lead titanium tin oxide (Pb₂TiSnO₆) (space group Pmm2) / GGA-PBE (remark: without LO-TO splitting) / top zone-centre optical mode: 702 cm⁻¹